Calculated properties

Mn3Al10 (space group P63/mmc), Mn-site Co, 1 of 6 replaced by PBEsol -> substitution energy -0.5 eV
TaNb5C3 (space group R3), Ta-site Mo, 1 of 4 replaced by PET-OMat-S (machine-learned potential) -> substitution energy 0.7 eV
Hg4SSe2Te (space group Pmm2), Se-site I, 1 of 8 replaced by WC (remark: doubtful: it includes the strain energy of another functional's geometry) -> substitution energy 0.1 eV
hcp iron (space group P63/mmc), substitutional Si dopant, 1 of 36 replaced by r2SCAN (remark: doubtful: it includes the strain energy of another functional's geometry) -> substitution energy -6.1 eV
LaNiGa3 (space group I4mm), La-site Y, 1 of 5 replaced by PET-MAD-S 1.6 (machine-learned potential) -> substitution energy 0.1 eV
SbSI (space group C2/m), Br substituting for I, 1 in 12 by LDA (remark: doubtful: it includes the strain energy of another functional's geometry) -> substitution energy -0.2 eV
gamma-Nb4N3 (space group I4/mmm), Nb-site Li (5-fold site), 1 of 20 replaced by r2SCAN -> substitution energy 0.0 eV
CaPd6Bi (space group P4/mmm), Ca-site Sc, 1 of 4 replaced by PET-OMat-S (machine-learned potential) -> substitution energy -1.3 eV
BeCdSn2As4 (space group I-4), Bi substituting for Sn (site 2 of 2), 1 in 8 by LDA (remark: doubtful: it includes the strain energy of another functional's geometry) -> substitution energy 1.2 eV
SrPd4Ag (space group F-43m), Ca substituting for Sr, 1 in 4 by LDA (remark: doubtful: it includes the strain energy of another functional's geometry) -> substitution energy -0.4 eV
copper germanium sulfide (space group Imm2), Ge-site B, 1 of 5 replaced by r²SCAN+SOC (remark: doubtful: it includes the strain energy of another functional's geometry) -> substitution energy 0.0 eV
Ti2Sn2S5Se3 (space group Cm), S-site As (site 3 of 4), 1 of 10 replaced by r2SCAN -> substitution energy 1.8 eV
TaN (space group P-62m), Bi substituting for Ta (6-fold site), 1 in 18 by r²SCAN-L (remark: doubtful: it includes the strain energy of another functional's geometry) -> substitution energy 7.3 eV
cubic antiperovskite Ca3SiO, Si-site As, 1 of 7 replaced by PET-OMAD-S (machine-learned potential) -> substitution energy -1.2 eV
Hf3Ir2Au3 (space group P-62m), Au-site Li, 1 of 9 replaced by PBEsol -> substitution energy 0.5 eV
Pt2Ga2Al (space group P-3m1), Ga-site Sn, 1 of 18 replaced by PET-OMat-S (machine-learned potential) -> substitution energy 0.6 eV
LiNbO3-type MgTiO3 (space group R3c), Ta substituting for Ti, 1 in 8 by PET-OMat-S (machine-learned potential) -> substitution energy 0.3 eV
HgZn2S2Se (space group P3m1), Mg substituting for Hg, 1 in 4 by PET-OMat-S (machine-learned potential) -> substitution energy -2.7 eV
Mn2CoGe (space group F-43m), Ge-site Al, 1 of 8 replaced by PBEsol (remark: doubtful) -> substitution energy -0.4 eV
4H-germanium (space group P63/mmc), substitutional Mo dopant (site 2 of 2), 1 of 32 replaced by optB88-vdW (remark: doubtful: it includes the strain energy of another functional's geometry) -> substitution energy 2.8 eV
RbCuC2 (space group P42/mmc), C-site B, 1 of 16 replaced by SevenNet-l3i5 (machine-learned potential) -> substitution energy 1.6 eV
TlO4Br (space group Pnma), Tl-site Cd, 1 of 4 replaced by r2SCAN (remark: doubtful) -> substitution energy 1.0 eV
Sc2Rh4ZnSn (space group R-3m), Zn-site Al, 1 of 4 replaced by r²SCAN+rVV10 -> substitution energy -1.0 eV
MgCdSSe (space group P3m1), S-site Sb (next to 3 Cd and 1 Mg), 1 of 8 replaced by LDA (remark: doubtful: it includes the strain energy of another functional's geometry) -> substitution energy 2.9 eV
yttrium ruthenate (space group Fd-3m), Y-site Sn, 1 of 8 replaced by PET-OMat-S (machine-learned potential) -> substitution energy 5.6 eV
SrLa5In4 (space group P4/mmm), In-site Ga (site 2 of 2), 1 of 16 replaced by AM05 (remark: doubtful: it includes the strain energy of another functional's geometry) -> substitution energy 0.0 eV
KYTe2 (space group R-3m), Te-site I, 1 of 14 replaced by HSE06 -> substitution energy 0.9 eV
Sc4Ir3Ni (space group I4/mmm), Ir-site Fe (site 1 of 2), 1 of 12 replaced by PBEsol -> substitution energy 1.9 eV
rhombohedral nickel carbide, Ni-site Re, 1 of 24 replaced by LDA (remark: doubtful: it includes the strain energy of another functional's geometry) -> substitution energy 0.9 eV
ScZrTi2P2 (space group I4mm), P-site B (next to 4 Sc, 4 Ti and 1 Zr), 1 of 10 replaced by HSE06 -> substitution energy 3.3 eV
InGaAlSb3 (space group P2), Tl substituting for In, 1 in 4 by MS1 (remark: doubtful: it includes the strain energy of another functional's geometry) -> substitution energy 0.5 eV
strontium hafnate (space group Pnma), Hf-site Mn, 1 of 8 replaced by r2SCAN (remark: doubtful) -> substitution energy 5.6 eV